PBEsol gives Cu2MnSe3SnTe [Cm, monoclinic] a longitudinal speed of sound in a polycrystal of 3.841 km/s, a transverse speed of sound in a polycrystal of 1.806 km/s and an elastic Debye temperature of 209.6 K.

r2SCAN gives Al4O7Sr [C2/c, monoclinic] (ε_biax = -1% in the (001) plane) an energy relative to the unstrained cell of 1.815 meV/atom and a mean in-plane stress, positive in tension of -2.288 GPa.

MACE-MPA-0 (machine-learned potential) gives ordered K0.8Li0.2I [R-3m, rhombohedral] an elastic constant C44 of 8.24 GPa, a Poisson's ratio (Hill average) of 0.349, a longitudinal speed of sound in a polycrystal of 2.462 km/s, a transverse speed of sound in a polycrystal of 1.184 km/s and an elastic Debye temperature of 114.0 K.

r2SCAN+D3(BJ) gives MgBi2Te4 [R-3m] (+1.2% shear strain between [0001] and [1-100]) (remark: without LO-TO splitting) a highest zone-center phonon of 216 cm⁻¹.

MACE-MPA-0 (machine-learned potential) gives Re5Ga [Cmmm] (on the lattice of Mn5Ga) (remark: doubtful: it relaxed to a cell whose proportions differ from the given one's by over 8%; without LO-TO splitting) a highest zone-center phonon of 351 cm⁻¹.

AM05 predicts that Ba3In2O6 [I4/mmm, tetragonal] (+2% [110] uniaxial strain) has a calculated smallest direct gap of 1.366 eV.

PET-OMat-S (machine-learned potential) predicts that Mo2PtRh [Pmmm, orthorhombic] has a volume of 15.1 Å³ per atom.

PBEsol+D3(BJ) gives AgCa2F6Li [R3, rhombohedral] a formation energy of -3.22 eV per atom.

PBEsol gives HfO2 [P4_2/nmc, tetragonal] (under +1.8% shear between [001] and [110]) a lowest optical phonon at the zone centre (negative if imaginary) of 102.3 cm⁻¹.

r2SCAN gives Ca3HfN6Zr2 [C2/m, monoclinic] a formation energy of -1.79 eV per atom.

r2SCAN-L gives AuZn [I4_1/amd, tetragonal] a density of states within about 0.2 eV of the Fermi level of 0.178 states/eV per atom and a mean Fermi velocity of 12.60 10⁵ m/s.

HISS predicts that Sc4PdPt3Zn2 [Cm] has a density of states within about 0.4 eV of the Fermi level of 0.431 states/eV per atom and an energy of mixing from Sc2Pd2Zn and Sc2Pt2Zn in the Immm structure of -5.788 meV/atom.

PBEsol predicts that AuInSb2 [P-4m2, tetragonal] (keeping the InGaSb2 lattice) has a density of states within about 0.2 eV of the Fermi level of 0.531 states/eV per atom.

HSE06 predicts that CHf4O [P2/m, monoclinic] has a volume of 15.9 Å³ per atom.

evGW0@r2SCAN predicts that AlBeGaTe4 [I-4, tetragonal] (ε_biax = +0.8% in the (001) plane) has a calculated band gap of 2.15 eV.

HISS+SOC gives ordered ZnS0.25Te0.75 [Amm2, orthorhombic] a volume of 26.1 Å³ per atom.

r2SCAN+rVV10+SOC predicts that Sn6Si3Ge [R3m] (+1% uniaxial strain along [11-20]) has a volume of 28.8 Å³ per atom.

optB88-vdW predicts that Ca2CoNiP4Pd2 [C222, orthorhombic] has a density of states within about 0.4 eV of the Fermi level of 0.570 states/eV per atom, a spin polarisation near the Fermi level of -17.32 % and a largest spin moment on one atom of 0.830 μB.

PBEsol predicts that In2Ti2ZnZr [I4/mmm, tetragonal] (remark: without LO-TO splitting) has a highest zone-center phonon of 255 cm⁻¹.

PBEsol predicts that MnN2Sn [I-42d, tetragonal] (remark: not the ground state; doubtful: two programs disagree under PBEsol) has a formation energy of 0.13 eV per atom.

PBEsol predicts that zinc-blende SiGe [F-43m] (+4.5% shear strain between [001] and [110]) has an energy relative to the unstrained cell of 9.361 meV/atom and a shear stress of 3.139 GPa.

PBEsol gives Al4As2NSb [I-4, tetragonal] (remark: without LO-TO splitting) a highest zone-center phonon of 555 cm⁻¹.

PBEsol predicts that AsBiPSbSc4 [P2/m, monoclinic] has a formation energy of -1.15 eV per atom.

PBEsol gives CoF6Pt [R-3, rhombohedral] (at 3 GPa) (remark: without LO-TO splitting) a highest zone-center phonon of 560 cm⁻¹.